| Formula | Symmetry | Case | Method | Calculated lowest direct band-gap energy E_dir [eV] | E_strain [meV/atom] | Average of the two in-plane principal stresses (tension taken as positive) [GPa] |
|---|---|---|---|---|---|---|
| Ca3Al2As4 | C2/c | (010) in-plane biaxial strain of -2.4% | DFT-HSE06 | 1.603 | 10.58 | -3.069 |